DFT results

According to r²SCAN+rVV10 on rev-vdW-DF2 geometries, an ordered monolayer of the thiol C6H5F9S (R-SH → RS* + ½ H2, R = 1H,1H,2H,2H-perfluorohexyl) on bare TiN(100) (2.8 molecules per nm², 1 per cell) (remark: not checked against measurements) has a per-molecule reaction energy ΔE_r (from the uncoated surface and gaseous reactant, ΔE_r < 0 favorable) of -1.84 eV and a bare-surface work function Φ_0 of 2.80 eV.
According to optB88-vdW on rev-vdW-DF2 geometries, an ordered monolayer of the carboxylic acid C5H10O2 (R-COOH → RCOO* + ½ H2, R = butyl) on bare NiAl(110) (3.46 molecules per nm², 2 per cell) (remark: not checked against measurements) has a per-molecule reaction energy ΔE_r (from the uncoated surface and gaseous reactant, ΔE_r < 0 favorable) of -2.02 eV.
At the rev-vdW-DF2 level, an ordered monolayer of the phosphonic acid C6H7O3P (R-PO(OH)2 → RPO3H* + ½ H2, R = phenyl) on clean Ag(111) single-crystal surface (molecular coverage 3.47 nm⁻², 1 per periodic cell) (remark: not checked against measurements) shows a per-molecule reaction energy ΔE_r (from the uncoated surface and gaseous reactant, ΔE_r < 0 favorable) of -1.32 eV, an areal reaction energy ΔE/A (uncoated surface and gas as reference, ΔE < 0 favorable) of -4.6 eV/nm² and a bare-surface work function Φ_0 of 4.81 eV.
According to rev-vdW-DF2, an ordered monolayer of the thiol C7H8S (R-SH → RS* + ½ H2, R = benzyl) on clean Ir(111) single-crystal surface (molecular coverage 3.93 nm⁻², 2 per periodic cell) (remark: not checked against measurements; a thicker slab probably binds a little more strongly) has a per-molecule reaction energy ΔE_r (from the uncoated surface and gaseous reactant, ΔE_r < 0 favorable) of -2.16 eV and an areal reaction energy ΔE/A (uncoated surface and gas as reference, ΔE < 0 favorable) of -8.5 eV/nm².
At the BEEF-vdW on rev-vdW-DF2 geometries level, an ordered monolayer of the thiol C11H22S (R-SH → RS* + ½ H2, R = undec-10-enyl) on clean Rh(111) single-crystal surface (molecular coverage 4.6 nm⁻², 2 per periodic cell) (remark: not checked against measurements) shows a per-molecule reaction energy ΔE_r (from the uncoated surface and gaseous reactant, ΔE_r < 0 favorable) of -2.15 eV and a bare-surface work function Φ_0 of 5.36 eV.
According to r²SCAN+rVV10 on rev-vdW-DF2 geometries, an ordered monolayer of the phosphonic acid C11H25O4P (R-PO(OH)2 → RPO3H* + H*, R = 11-hydroxyundecyl, H* on a surface anion) on uncoated GaN(10-10) substrate (molecular coverage 4.06 nm⁻², 2 per periodic cell) (remark: not checked against measurements; protons moved, so the layer isn't quite the equation's product) has a per-molecule reaction energy ΔE_r (from the uncoated surface and gaseous reactant, ΔE_r < 0 favorable) of -5.56 eV.
According to optB88-vdW on rev-vdW-DF2 geometries, an ordered monolayer of the thiol C4H10S (R-SH → RS* + ½ H2, R = butyl) on uncoated RuAl(110) substrate (molecular coverage 3.99 nm⁻², 1 per periodic cell) (remark: not checked against measurements; r2SCAN+rVV10's magnetism here may be an artefact) has a per-molecule reaction energy ΔE_r (from the uncoated surface and gaseous reactant, ΔE_r < 0 favorable) of -2.48 eV.
At the BEEF-vdW on rev-vdW-DF2 geometries level, an ordered monolayer of the amine C6H7N (R-NH2 → RNH2*, R = phenyl) on clean Cu(100) single-crystal surface (molecular coverage 3.94 nm⁻², 2 per periodic cell) (remark: not checked against measurements; not every molecule is bonded to the surface) shows a per-molecule reaction energy ΔE_r (from the uncoated surface and gaseous reactant, ΔE_r < 0 favorable) of -0.61 eV.
According to rev-vdW-DF2, an ordered monolayer of the sulfonic acid C4H10O3S (R-SO3H → RSO3* + ½ H2, R = butyl) on clean Al(111) single-crystal surface (molecular coverage 4.84 nm⁻², 1 per periodic cell) (remark: not checked against measurements; a thicker slab binds a little more weakly) has a per-molecule reaction energy ΔE_r (from the uncoated surface and gaseous reactant, ΔE_r < 0 favorable) of -2.26 eV and an areal reaction energy ΔE/A (uncoated surface and gas as reference, ΔE < 0 favorable) of -10.9 eV/nm².
At the rev-vdW-DF2 level, an ordered monolayer of the alcohol C4H10O (R-OH → RO* + H*, R = butyl, H* on a surface anion) on clean rutile TiO2(110) (molecular coverage 3.49 nm⁻², 2 per periodic cell) (remark: not checked against measurements; sensitive to the slab's thickness; protons moved, so the layer isn't quite the equation's product) shows a per-molecule reaction energy ΔE_r (from the uncoated surface and gaseous reactant, ΔE_r < 0 favorable) of -1.51 eV and an areal reaction energy ΔE/A (uncoated surface and gas as reference, ΔE < 0 favorable) of -5.3 eV/nm².
At the BEEF-vdW on rev-vdW-DF2 geometries level, an ordered monolayer of the amine C18H39N (R-NH2 → RNH2*, R = octadecyl) on bare Ni(111) (3.85 molecules per nm², 1 per cell) (remark: not checked against measurements) shows a per-molecule reaction energy ΔE_r (from the uncoated surface and gaseous reactant, ΔE_r < 0 favorable) of -1.59 eV and a bare-surface work function Φ_0 of 5.28 eV.
According to BEEF-vdW on rev-vdW-DF2 geometries, an ordered monolayer of the carboxylic acid C8H8O2 (R-COOH → RCOO* + H*, R = benzyl, H* on a surface anion) on bare wurtzite ZnO(10-10) (3.98 molecules per nm², 2 per cell) (remark: not checked against measurements) has a per-molecule reaction energy ΔE_r (from the uncoated surface and gaseous reactant, ΔE_r < 0 favorable) of -2.17 eV.